ωB97X-D3(BJ) predicts that the transition state of the gas-phase ligand exchange RhCp(CO)2 + AlCl3 → RhCl(CO)2 + AlCpCl2 (step 1 of the 2-step singlet mechanism) has a r(Al–C) for the bond made in the reaction of 2.08 angstrom and a Mayer bond order of the Al–C bond formed in the reaction of 0.70.
hybrid DFT (HSE06) gives the Pd$_\text{Al}$ defect in α-alumina (spin magnetic moments of 0 and 1 μB in charge states +1 and 0, respectively) (remark: such energies were too low in their lab check) a vertical emission energy for recombination of a conduction band electron with the defect in charge state +1 of 3.77 eV, an E$_{abs}$ for electron photoemission to the conduction band from q = 0 (vertical) of 6.49 eV, a vertical photoluminescence energy for hole capture at charge 0 of 1.63 eV and an optical ionization energy (vertical) for hole detrapping from charge +1 of 4.34 eV.
DFT (r2SCAN) gives an O atom (bonded to 2 In, 1 Ga and 1 Zn; 3.96 Å from the defect) at an O vacancy holding two H (charge 0; as two H on metals; the missing O was bonded to 3 In; nearest metals In at 1.9 Å, In at 2.2 Å, In at 2.3 Å, Zn at 2.9 Å and Zn at 3.2 Å) in a-In–Ga–Zn–O with cation ratio In:Ga:Zn = 4:2:3 (remark: not checked against measurements; a learned potential made the glass; with the core hole its sign may differ) an O 1s BE shift (initial state only) vs. mean O BE of the defect-free film of 0.37 eV and a defect-induced initial-state shift in the O 1s binding energy of the same atom of -0.09 eV.
LAK + Boltzmann transport with a constant mean free path predicts that In$_2$PdLi in Fm-3m (r2SCAN-optimized geometry) (remark: the same calculation in r2SCAN missed its lab check) has an apparent carrier conc. n$_{Hall}$ at 295 K (from magnitude of avg. R$_H$) of 2.32 ×10²² cm⁻³ and a Hall mobility per nanometre of carrier mean free path (T = 295 K) of 2.15 cm²/(V s).
BEEF-vdW on rescaled rev-vdW-DF2 geometries predicts that H diffusion into the Al-terminated Al$_3$Ta(110) surface (hydrogen coverage 1.4 nm⁻², from the most favorable site on the surface to the most favorable one at most 2.15 Å beneath it) (remark: not checked against measurements) has an overall activation energy (no ZPE) of 0.79 eV.
r2SCAN+rVV10//rev-vdW-DF2 gives H$_2$O/Mo$_3$Si(110) (Si-terminated) (remark: the same calculation in rev-vdW-DF2 missed its lab check on binding energies) a harmonic free energy of adsorption at 10 Pa and 200 °C of 0.43 eV, a harmonic free energy of adsorption at 10 Pa and 300 °C of 0.65 eV and a harmonic free energy of adsorption at 10 Pa and 400 °C of 0.87 eV.
a mean-field microkinetic model on RPBE//rev-vdW-DF2 (worse than guessing on published processes) predicts that thermal ALD of Mo on Mo(110) from Mo(C6H6)2, then H2O (doses: 10 Pa for 2 s then 100 Pa for 10 s, with 5 s purges) (remark: this model missed its lab check; the model has no sink for the precursor's carbon, so any that stays limits growth; saturation is unsure, as dense layers rebuild the surface; self-limited growth, with solid Mo2C favoured; the precursor alone deposits more if its residues can form a compound; growth that counts as self-limited may still rise with the dose) has a net per-cycle Mo growth at 300 °C of 3.6 atoms/nm² and a net per-cycle Mo growth at 400 °C of 7.2 atoms/nm².
DFT (r2SCAN) gives magnesium- and hafnium-codoped wurtzite AlN, with 16.7% and 16.7% of cation sites occupied, respectively ((0001) film, ε$_{xx}$ = ε$_{yy}$ = +1%, single SQS cell (Al$_{32}$Mg$_8$Hf$_8$N$_{48}$), single ferroelectric domain) (remark: not checked against measurements) a C$_{11}$ of 301 GPa, a C$_{12}$ of 129 GPa, a C$_{13}$ of 118 GPa, a C$_{33}$ of 207 GPa and a C$_{44}$ of 107 GPa.
PBEsol on HSE06 geometries gives the C$_\text{O}$ defect in monoclinic zirconia in P2$_1$/c (charge +2, spin 1, on the O site with 3 Zr at a mean 2.09 Å, about C1 symmetry, nucleus: Zr with 6 O at 2.03 to 2.19 Å and 1 C at 2.40 Å, 2.4 Å from the atom with the most spin) (remark: this charge is never the stable one; the ground state is unsure) an e²qQ/h (⁹¹Zr) of 36.7 MHz and a local spin population from Voronoi analysis of 0.092 electrons.
r2SCAN-D4/SMD//B3LYP-D4 with no outer waters predicts that the aqueous conversion of [Hg(CH3N5)(OH)(H2O)2]⁺ (distorted seesaw, singlet, ligand bound by 1 ring N, protonated at ring N) to [Hg(CH3N5)(OH)]⁺ (linear, singlet, ligand bound by 1 ring N, protonated at ring N) (balanced by liquid water; ligand, in any protonation state: 5-aminotetrazolate) (remark: not checked against measurements) has a ΔG° at 25 °C of -2.7 kJ/mol.
rev-vdW-DF2 predicts that the fragmentation of adsorbed CHCCH into CHC and CH adspecies on Si-terminated CoSi$_2$(111) (remark: not checked against measurements) has a Δ$_r$E for separately adsorbed species of 0.91 eV.
DD-r2SCAN + one-dimensional multiphonon theory with HSE06 coupling gives the B$_\text{i}$ defect in monoclinic hafnium oxide (M$_{tot}$ = 1 μ_B at q = -2, M$_{tot}$ = 0 μ_B at q = -3, metastable state at q = -2) (remark: one charge is never the lowest (negative U); depends on where the coupling is taken; such values missed their lab check badly, and real capture can be far faster) a direct MPE electron capture cross section at room temperature (initial charge -2) of 5.3e-20 cm².
ωB97X-D3(BJ) predicts that gaseous TaCl⁺ (quartet, cation of: tantalum monochloride) has a Hirshfeld partial charge on tantalum of 0.94 e, a Hirshfeld partial charge on chlorine of 0.06 e, an integrated spin density on the Ta atom (Hirshfeld partitioning) of 2.97 and an integrated spin density on the Cl atom (Hirshfeld partitioning) of 0.03.
RPBE//r2SCAN+rVV10 predicts that the reaction In* + 3 F* + SiCl4(g) → In vacancy + InF2Cl(g) + SiFCl3(g) at a top In atom (originally bonded to 6 F) on InF$_3$ (01-12) (lateral cell area of 1.17 nm²) (remark: r2SCAN+rVV10 missed its lab check on which materials etch) has an energy of the overall reaction per atom removed of 2.28 eV.
ωB97M-V//ωB97X-D3(BJ) gives gaseous GaF2(CO) (name: carbonyldifluorogallium) (remark: not checked against measurements) an adiabatic ionization energy (AIE) of 8.16 eV.
r2SCAN+rVV10 gives the band of the Al-N stretch of NH2 bonded to Al (mixed with the rock of NH2 bonded to Al; motion of the slab's own bonds; the higher in wavenumber of 2 such; one mode per cell) at the reacting site before the step N-H* + MoO2Cl2 → N-MoO2Cl* + HCl on AlN(10-10) surface with each top-layer Al capped by one NH$_2$ and each top-layer N by one H (lateral cell size 0.9 nm²) (remark: not checked against measurements) an IR intensity per cell with the field normal to the surface of 42 km/mol.
PBEsol on r2SCAN+rVV10 geometries predicts that (In + Ta)-doped rutile TiO$_2$ (8-f.u. cell, Ti sites substituted with 1 In and 1 Ta) (most stable of the configurations tested, unstressed P1 structure, axes as in ideal rutile with a ≤ b) (remark: not checked against measurements; functionals give different space groups) has a mean Born effective charge Z*$_{aa}$ of Ta of 7.14 e, an average Born dynamical charge of Ta along b of 7.14 e, a mean cc component of the Born effective charge tensor of Ta of 8.55 e, a mean Born effective charge Z*$_{aa}$ of O of -2.92 e, an average Born dynamical charge of O along b of -2.92 e and a mean cc component of the Born effective charge tensor of O of -3.46 e.
rev-vdW-DF2//r2SCAN+rVV10 predicts that SiH$_4$ on α-cristobalite SiO$_2$ (101) with 4.9 Cl per square nanometre (molecular adsorbate, areal density 0.61 nm⁻²) (remark: not checked against measurements) has an adsorbate binding energy E$_b$ (more negative = stronger binding) of -0.19 eV.
hybrid DFT (HSE06) gives V$_\text{O}$-V$_\text{O}$ in β-gallium oxide (first O site 3-coordinate by Ga, mean 1.91 Å, second O site 3-coordinate by Ga, mean 1.87 Å, spin-only moments 1 μB (charge +1) and 0 μB (charge 0), charge 0 in a higher-lying local minimum) (remark: one charge is never the lowest (negative U); the host also self-traps holes; such values missed their lab check) a photoluminescence linewidth at 0 K for recombination of a valence-band hole with the defect in charge state 0 of 0.47 eV.
r2SCAN ΔSCF on r2SCAN+rVV10 geometries predicts that a C atom (bonded to H, 2 C and Zr; one of 5 alike) of intact adsorbed ZrCp(NMe2)3 on bare Ir(111) surface (areal coverage of 0.98 per square nanometer) (remark: not checked against measurements; at best metastable, as a reacted form is lower) has an initial-state part of the C 1s shift (relative to C bonded to H, 2 C and Zr in gaseous ZrCp(NMe2)3, after adding the adsorbate-free surface's work function) of 2.26 eV.
r2SCAN+rVV10 gives the band of the Mo-Cl stretch of Cl bonded to Mo (mixed with the skeletal bend at Mo bonded to Cl and three O; one mode per cell) at the reacting site after the step O-H* + MoO2Cl2 → O-MoO2Cl* + HCl on Si(100)-(2×1), with one OH and one H on each dimer, and every OH on the same side of the row (1.2 nm² cell) (remark: the product may have lower forms) a bond length averaged over the stretching bonds of 2.284 angstrom, a Cartesian spring constant between the bonded atoms along the internuclear axis of 14.5 eV/Å² and a contrib. of named motion to band of 63 %.
transition-state theory on rev-vdW-DF2//r2SCAN+rVV10 predicts that the reaction HfI4 → HfI3* + I* at a full inhibitor layer of butanethiol (bound by BuSH → C4H9S* + ½ H2; 5.7 per nm²), less one molecule per cell, on pristine Ru(0001) (1.57 nm² slab cell, gas phase at 10 Pa) (remark: not checked against measurements; from a constrained structure, not a true saddle; the top may be a constrained point on the way into the layer; with estimated vibrations) has a log10 of the surface reaction rate constant relative to the adsorbed state, k in s⁻¹, T = 250 °C of -16.8.
transition-state theory on r2SCAN-D4//PBE0-D3(BJ) predicts that the gas-phase reaction Ru(hfac)3 + H2O → Ru(OH)(hfac)2 + Hhfac (hfac: hexafluoroacetylacetonato) (remark: not checked against measurements; the saddle lies below the separated products; a lower saddle may have been missed; the barrier from the reactants' complex may be much higher) has a log10(k′/s⁻¹), with k′ the pseudo-first-order rate constant at 100 Pa co-reactant and 200 °C of -9.4, a log10(k′/s⁻¹), with k′ the pseudo-first-order rate constant at 100 Pa co-reactant and 300 °C of -7.3 and a log10(k′/s⁻¹), with k′ the pseudo-first-order rate constant at 100 Pa co-reactant and 400 °C of -5.9.
r2SCAN on HSE06 geometries gives Al$_\text{Si}$-V$_\text{N}$ in β-silicon nitride (charge -1, spin 1/2, on the N site with 3 Si at a mean 1.73 Å, about Cs symmetry, nucleus: N with 3 Si at 1.72 to 1.76 Å, 1.76 Å from the atom with the most spin, mean of 2 alike) a ¹⁴N nuclear quadrupole coupling constant of -2.23 MHz and a local spin population from Voronoi analysis of 0.043 electrons.
rev-vdW-DF2 predicts that loss of one I atom from adsorbed SiHI$_3$ to the surface, forming SiHI$_2$* and I*, on Si-terminated NiSi$_2$(111) (remark: not checked against measurements) has a Δ$_r$E for separately adsorbed species of -1.16 eV.
CCSD(T)//ωB97X-D3(BJ) gives the gas-phase dissociative ionization e⁻ + Pd(PMe3) → Pd + PMe3⁺ + 2 e⁻ (remark: not checked against measurements) a thermochemical threshold E$_{th}$(0 K) of 10.01 eV.
ωB97M-V/SMD//B3LYP-D4 with 12 explicit outer waters gives the aqueous half-reaction [Co(NH3)3(H2O)3]³⁺ + e⁻ ⇌ [Co(NH3)3(H2O)3]²⁺ (remark: the method's mean absolute error on like measurements is 0.19 V; a species may have a lower form) a standard half-cell reduction potential versus SHE of 1.08 V.
ωB97M-V//ωB97X-D3(BJ) gives gaseous SiF(NMe2)2 (name: bis(dimethylamido)fluorosilicon) a proportion of Si 3p character in the extra electron's orbital in the optimised anion structure of 36 %, a proportion of N 2p character in the extra electron's orbital in the optimised anion structure of 23 %, a proportion of Si 3s character in the extra electron's orbital in the optimised anion structure of 23 %, a proportion of H 1s character in the extra electron's orbital in the optimised anion structure of 5 % and a r.m.s. radius of the attached electron's orbital in the geometry-optimised anion of 2.0 angstrom.
LAK + Boltzmann transport with a constant mean free path predicts that Sn$_4$Ir$_4$Sr$_3$ in I-43m (r2SCAN-optimized geometry) (remark: not checked against measurements) has a transverse orbital magnetoresistance ratio averaged over three axes for field times mean free path of 100 T nm of 2.2 %, a transverse orbital magnetoresistance ratio averaged over three axes for field times mean free path of 1000 T nm of 75 %, a longitudinal orbital magnetoresistance Δρ/ρ at Bℓ = 100 T nm, averaged over three axes of 1.5 % and a longitudinal orbital magnetoresistance Δρ/ρ at Bℓ = 1000 T nm, averaged over three axes of 28 %.
rev-vdW-DF2 predicts that a vacancy of Mo beside O on S's site in free-standing monolayer 2H-MoS2 (remark: not checked against measurements) has a formation energy when neutral (from O2 gas, bcc Mo and α-S) of 5.47 eV.
HSE06 at r2SCAN's lattice predicts that O$_\text{P}$-Zn$_\text{Ga}$ in 3C-gallium phosphide (q = 0, C3v) has an average distance between the defect O and its 3 neighbouring Ga atoms in a supercell of 64 lattice sites sampled at a single k-point of 2.015 angstrom.
PBE0-D3(BJ)//ωB97X-D3(BJ) predicts that gaseous Ge(OH)(OiPr) (name: hydroxo(isopropoxo)germanium) (remark: not checked against measurements) has an IE_v of 9.53 eV, an adiabatic ionization energy (AIE) of 8.94 eV, an adiabatic electron affinity of 0.25 eV and a first VDE of the corresponding monoanion of 0.41 eV.